First-principles data

TM run on Ge2Bi2Se5 (space group Cm), (010) surface, 11.5 Å film finished: ionization energy = 4.65 eV
r²SCAN run on HfCu2BaSe4(001) surface (space group I222, #23), 12.7 Å film finished: ionization energy = 5.27 eV
r²SCAN run on germanous oxide (GeO), Al replacing Ge (AlGe) in a sheet, 12.5% Al (remark: doubtful) finished: ionization energy = 4.52 eV
DFT-LDA run on ordered Sn0.25Ge0.75S0.5Se0.5(11-20) surface (space group R3m, #160), 3.9 Å film finished: ionization energy = 4.94 eV